DFT results

At the PET-MAD-S 1.6 (machine-learned potential) level, Ti2Ir2Rh3Pt (Fmmm) shows a bulk modulus B_0 of 237 GPa.
According to SevenNet-0 (machine-learned potential), MgY₂ScN (P4/mmm) has a bulk modulus B_0 of 96 GPa.
According to DFT-PBEsol, ZrGaAl (P4/nmm) has a bulk modulus B_0 of 114 GPa.
At the DFT-HSE06 level, TaNbSi (Fmmm) shows a bulk modulus B_0 of 221 GPa.
At the DFT (LDA) level, TiNb₂Mo (Fm3̄m) shows a bulk modulus B_0 of 195 GPa.
At the DFT (LDA) level, Pb₄SSe₂Te (P4/mmm) shows a bulk modulus B_0 of 57 GPa.
At the PET-OMat-S (machine-learned potential) level, V₅Mo₃ (Pmm2) shows a bulk modulus B_0 of 201 GPa.
At the SevenNet-0 (machine-learned potential) level, KAgZn3S3O (Cm) (remark: doubtful: the cell is unstable against strain in DFT) shows a bulk modulus B_0 of 40 GPa.
According to PET-OMAD-S (machine-learned potential), SrCuSF (P4/nmm) has a bulk modulus B_0 of 72 GPa.
According to GFN1-xTB (tight binding), ordered InP₀.₄As₀.₆ (I4̄m2) has a bulk modulus B_0 of 59 GPa.
At the DFT-PBEsol level, ZnCd₂C₃N₆ (C2/m) shows a bulk modulus B_0 of 105 GPa.
According to DFT-PBEsol, CsLaSe₂ (P3̄m1) has a bulk modulus B_0 of 33 GPa.
At the PET-OMAD-S (machine-learned potential) level, Sc₃In₂YN₆ (P2/m) shows a bulk modulus B_0 of 184 GPa.
At the DFT-PBEsol level, ordered Ta₃Se₀.₅S₀.₅ (Pm3̄) shows a bulk modulus B_0 of 194 GPa.
According to DFT-r2SCAN, LuScV2O8 (I-4) has a bulk modulus B_0 of 170 GPa.
At the SevenNet-l3i5 (machine-learned potential) level, Sn3PbSi (R3m) shows a bulk modulus B_0 of 35 GPa.
At the GFN1-xTB (tight binding) level, ordered In₀.₄Al₀.₆P (I4̄m2) shows a bulk modulus B_0 of 70 GPa.
According to DFT-PBEsol, Li₂BaP₂ (I4/mmm) has a bulk modulus B_0 of 48 GPa.
According to DFT-PBEsol, Sc₂CrMn₂Fe (C2/m) (remark: doubtful) has a bulk modulus B_0 of 155 GPa.
According to DFT-PBEsol, Cs4Au2SbP (Amm2) has a bulk modulus B_0 of 17 GPa.
According to PET-OMAD-S (machine-learned potential), NaKPdH₂ (I4mm) has a bulk modulus B_0 of 19 GPa.
According to DFT-HSE06, MgIn₂GeN₄ (I4̄2m) has a bulk modulus B_0 of 153 GPa.
At the DFT-PBEsol level, AgCuZnSiTe₄ (I4̄) shows a bulk modulus B_0 of 55 GPa.
According to DFT-HSE06, ordered CGe₀.₅Si₄.₅ (P3m1) has a bulk modulus B_0 of 111 GPa.
At the DFT (LDA) level, SrCaRu₄P₄ (Cmmm) shows a bulk modulus B_0 of 109 GPa.
At the DFT-PBEsol level, ordered Sc₀.₈₇₅Al₀.₁₂₅N (P4/mmm) shows a bulk modulus B_0 of 214 GPa.
According to DFT-PBEsol, CsRbLi₄Sb₂ (Pmm2) has a bulk modulus B_0 of 17 GPa.
At the DFT-PBEsol level, HfZn₃ (Pm3̄m) shows a bulk modulus B_0 of 114 GPa.
At the PET-OMat-S (machine-learned potential) level, Zr₄Nb₃ (I4/mmm) shows a bulk modulus B_0 of 100 GPa.
At the DFT-PBEsol level, TlSiO₃ (P3̄1m) shows a bulk modulus B_0 of 97 GPa.
At the DFT-PBEsol level, Hf₂TiSnC₄ (P3m1) shows a bulk modulus B_0 of 152 GPa.
According to GAM, Hg₄ZnSe₂Te₃ (R3m) has a bulk modulus B_0 of 30 GPa.